Calculated properties

Calculations on a Zn atom (bonded to 4 O; 2.52 Å from the defect) at an O vacancy holding two H (charge +2; as one H on metal and a hydroxyl; the missing O was bonded to 1 Ga and 3 Zn; nearest metals Ga at 1.7 Å, Zn at 2.3 Å, Zn at 2.8 Å, Zn at 3.0 Å and Zn at 3.4 Å) in a-GaZnO (Ga:Zn = 1:2) with DFT (r2SCAN) (remark: not checked against measurements; a learned potential made the glass; without the cell's charged background, about 0.2 eV higher per unit of positive charge; with the core hole its sign may differ) yield an initial-state Zn 1s binding-energy shift (relative to its element's mean in the defect-free film) of 0.59 eV and an initial-state Zn 1s binding-energy shift (relative to the same atom without the defect) of 0.49 eV.